DFT results

Formula & System & Method & Shortest Al-Al bond length at the adsorbate/surface interface [Å] & Shortest C-Al distance (adsorbate C, surface Al) [Å] & Shortest O-Al distance (adsorbate O, surface Al) [Å] & max. C-C bond length (adsorbate) [Å] & Maximum Al-O bond length within the adsorbate [Å] & Maximum C-O bond length within the adsorbate [Å] \\
\hline
AlH(acac) adsorbate on the aluminum-terminated NiAl (100) surface & acac: acetylacetonate & rev-vdW-DF2 & 2.76 & 2.14 & 1.84 & 1.52 & 1.94 & 1.50 \\